* bromine loss from adsorbed SiBr3N(CH3)2 (SiBr3N(CH3)2* → SiBr2N(CH3)2* + Br*) on the Si/Ti-terminated C54-TiSi2(131) slab with bulk axes a < b < c: RPBE//rev-vdW-DF2 (remark: no saddle was found on the path) energy of the proposed path's top above the adsorbed reactant 0.37 eV, energy of the proposed path's top relative to the gas-phase reactant 0.33 eV
* amorphous In-Ga-Zn-O (In:Ga:Zn = 1:1:4), O atom (bonded to 4 Zn; 2.91 Å from the defect) at interstitial H (charge -1; as H on metal; nearest metals Zn at 1.8 Å, Ga at 1.8 Å, Zn at 2.2 Å, Zn at 2.5 Å and Zn at 2.7 Å): r²SCAN (remark: not checked against measurements; a learned potential made the glass; usually not the lowest form at this charge; without the cell's charged background, about 0.2 eV higher per unit of positive charge; with the core hole its sign may differ) initial-state O 1s binding-energy shift (relative to its element's mean in the defect-free film) -0.02 eV, initial-state O 1s binding-energy shift (relative to the same atom without the defect) -0.07 eV